InAl3P4 (Pmm2) / GGA-PBEsol (remark: without LO-TO splitting) / top zone-centre optical mode: 437 cm⁻¹